formula & space group & case & method & result \\
\hline
monoclinic PtPdTeSe3 & Pc & +3% biaxial strain in (001), no Poisson relaxation & DFT (LDA) & density of states within about 0.4 eV of the Fermi energy 0.259 states/eV per atom \\
hexagonal La5Pb3 & P6_3/mcm & - & DFT-r2SCAN & density of states within about 0.4 eV of the Fermi energy 0.882 states/eV per atom \\
orthorhombic ordered W0.5Mo0.5Si2 & Cmme & (010)-plane biaxial strain: +2% & TPSS & density of states within about 0.4 eV of the Fermi energy 0.112 states/eV per atom; E_strained − E_unstrained 16.43 meV per atom; average in-plane normal stress (+ tensile, − compressive) 9.629 GPa \\
monoclinic CoPt4Ni3Si8 & Pm & +2.4% uniaxial deformation along [001] & WC & density of states within about 0.4 eV of the Fermi energy 0.293 states/eV per atom \\
tetragonal Pb3SnRu2O9 & P4/mmm & (001)-plane biaxial strain: +3% & DFT-PBEsol & density of states within about 0.4 eV of the Fermi energy 0.393 states/eV per atom; spin polarization near the Fermi level -2.39 %; maximum atom-resolved spin moment 0.939 μB; E_strained − E_unstrained 23.04 meV per atom; average in-plane normal stress (+ tensile, − compressive) 9.250 GPa \\
Ru4PdNi3Si4 & Pm & +1% uniaxial strain along [010] & DFT-PBEsol & density of states within about 0.4 eV of the Fermi energy 0.718 states/eV per atom; E_strained − E_unstrained 0.930 meV per atom; tension-positive uniaxial stress 2.534 GPa \\
Cd2Mn2O7 & Fd-3m & - & DFT-PBEsol & density of states within about 0.4 eV of the Fermi energy 0.445 states/eV per atom; spin polarization near the Fermi level 94.88 %; maximum atom-resolved spin moment 2.106 μB \\